Computed values

Mo3TlTe3 (P63/m), (0001) surface, 4.6 Å film by GGA-PBEsol → mean nearest-neighbour distance 2.740 angstrom, film thickness measured between the outermost atomic centers 2.473 angstrom, smallest interatomic separation 2.557 angstrom
trigonal CoAl<sub>2</sub> (P-3m1), (11-20) facet, 4.1 Å thick film by GGA-PBEsol → mean nearest-neighbour distance 2.366 angstrom, film thickness measured between the outermost atomic centers 2.906 angstrom, smallest interatomic separation 2.177 angstrom
tetragonal HfNi<sub>2</sub>GaAs (I4mm), (100) facet, 7.6 Å thick film by GGA-PBE → mean nearest-neighbour distance 2.380 angstrom, film thickness measured between the outermost atomic centers 6.353 angstrom, smallest interatomic separation 2.284 angstrom
cristobalite SiO<sub>2</sub> (P4<sub>1</sub>2<sub>1</sub>2), (100) facet, 10.1 Å thick film by GGA-PBEsol → mean nearest-neighbour distance 1.618 angstrom, smallest interatomic separation 1.529 angstrom
trigonal SnGe<sub>2</sub>SeTe<sub>2</sub> (P3m1), (11-20) facet, 4.2 Å thick film by GGA-PBE → mean nearest-neighbour distance 2.734 angstrom, film thickness measured between the outermost atomic centers 2.169 angstrom, smallest interatomic separation 2.601 angstrom
tetragonal LaRhGe<sub>3</sub> (I4mm), (100) facet, 4.4 Å thick film by r²SCAN → mean nearest-neighbour distance 2.611 angstrom, film thickness measured between the outermost atomic centers 2.630 angstrom, smallest interatomic separation 2.448 angstrom
K2NiF4-type Sr<sub>2</sub>TiO<sub>4</sub>, (001) facet, 18.8 Å thick film by GGA-PBEsol → mean nearest-neighbour distance 2.115 angstrom, film thickness measured between the outermost atomic centers 16.48 angstrom, smallest interatomic separation 1.939 angstrom
monoclinic HfTiO<sub>4</sub> (Pc), (010) facet, 14.7 Å thick film by DFT-LDA → mean nearest-neighbour distance 1.905 angstrom, film thickness measured between the outermost atomic centers 14.18 angstrom, smallest interatomic separation 1.801 angstrom
NbMoN2 (P63/mmc), (11-20) surface, 7.2 Å film by GGA-PBE → mean nearest-neighbour distance 2.112 angstrom, film thickness measured between the outermost atomic centers 5.588 angstrom, smallest interatomic separation 2.027 angstrom
NaLi5P2 (P3m1), (11-20) surface, 8.6 Å film by GGA-PBEsol → mean nearest-neighbour distance 2.503 angstrom, film thickness measured between the outermost atomic centers 7.821 angstrom, smallest interatomic separation 2.324 angstrom
monoclinic W<sub>2</sub>Mo<sub>5</sub> (C2/m), (110) facet, 13.0 Å thick film by GGA-PBE → mean nearest-neighbour distance 2.651 angstrom, film thickness measured between the outermost atomic centers 12.05 angstrom, smallest interatomic separation 2.548 angstrom
tetragonal WGeSi (I4mm), (100) facet, 8.1 Å thick film by GGA-PBEsol → mean nearest-neighbour distance 2.577 angstrom, film thickness measured between the outermost atomic centers 6.681 angstrom, smallest interatomic separation 2.505 angstrom